{"formula": "an isolated pair of neutral P and Y atoms", "case": "lowest electronic state found, classical scattering by the repulsive part of the potential, by centre-of-mass energy", "xc": "scalar-relativistic PBE0", "remark": "not checked against measurements", "momentum-transfer cross section (at 100 eV) [Å²]": 3.96, "momentum-transfer cross section (at 300 eV) [Å²]": 2.34, "momentum-transfer cross section (at 1000 eV) [Å²]": 1.11, "momentum-transfer cross section (at 3000 eV) [Å²]": 0.528}
{"formula": "monoclinic hafnium(IV) oxide", "sg": "P2₁/c", "case": "Bᵢ center, total magnetic moment 1 μB for q = -2 and 0 μB for q = -3, metastable configuration at q = -3", "xc": "DD-r2SCAN", "remark": "one charge is never the lowest (negative U); such barriers missed their lab check, and real ones can be far lower", "classical capture barrier from the configuration-coordinate curves (electron capture at charge -2) [eV]": 0.01, "Marcus capture barrier (electron capture at charge -2) [eV]": 0.01}
{"formula": "the reaction MoCp(CO)2(NO)(g) + 3/4 chd(g) → Mo(s) + 3/4 C6H6(g) + CpH(g) + 3/2 CO2(g) + 1/2 HCN(g) + 1/4 N2(g)", "case": "chd: 1,3-cyclohexadiene", "xc": "rev-vdW-DF2", "remark": "this method missed its lab check, putting depositions too far uphill", "electronic reaction energy [eV]": -0.92, "reaction free energy with each gas at 1 bar (200 °C) [eV]": -2.40, "reaction free energy with each gas at 1 bar (300 °C) [eV]": -2.69, "reaction free energy with each gas at 1 bar (400 °C) [eV]": -2.98}
{"formula": "HfF₄ on α-cristobalite SiO₂(101) with 4.9 single silanols per nm²", "case": "adsorbed without dissociation, 0.61/nm²", "xc": "ωB97M-V//r2SCAN+rVV10", "remark": "the same calculation in r2SCAN+rVV10 missed its lab check", "adsorption energy (negative if bound) [eV]": -1.66}